Computed values

compound & case & method & remark & log10 of the binding constant at 25 °C \\
\hline
conversion of aqueous [Fe(H$_2$O)$_6$]²⁺ to [Fe(CH$_2$N$_5$)(H$_2$O)$_5$]⁺ by uptake of CH$_2$N$_5$⁻ and loss of H$_2$O & ligand, in any protonation state: 5-aminotetrazolate & PBE0-D3(BJ)/SMD//B3LYP-D4 with 12 explicit outer waters & the same calculation in ωB97M-V/SMD missed its lab check; the method's mean absolute error on like measurements is 2.2 log units & 4.1 \\
complexation reaction [Cu(H$_2$O)$_4$]⁺ + C$_4$H$_5$NO$_4$²⁻ → [Cu(C$_4$H$_5$NO$_4$)(H$_2$O)]⁻ + 3 H$_2$O in water & ligand, in any protonation state: L-aspartate & r2SCAN-D4/SMD//B3LYP-D4 with 12 explicit outer waters & the same calculation in ωB97M-V/SMD missed its lab check; the method's mean absolute error on like measurements is 1.9 log units & 11.9 \\